Task: estimate the DFT (PBE) result for PdSi (Pm-3m) (at 1.5 GPa) (remark: doubtful: it includes the strain energy of another functional's geometry).
Answer: H − H(Pnma) 265.8 meV atom⁻¹

Q: What does DFT (PBE) give for Mg2SiO4 (P-3m1) (at a pressure of 7.5 GPa)?
A: The H − H(Pnma) is 65.78 meV atom⁻¹.